Computed values

Q: What does r²SCAN give for La2Rh4PtSb3 (P-4m2)?
A: The electrons per atom (filled shells, La 5d) is 2.1, the band centre from the Fermi level (filled shells, La 5d) is -2.68 eV, the electrons per atom (filled shells, La 4f) is 0.2, the band centre from the Fermi level (filled shells, La 4f) is -1.76 eV, the electrons per atom (filled shells, Rh 4d) is 8.5 and the band centre from the Fermi level (filled shells, Rh 4d) is -2.53 eV.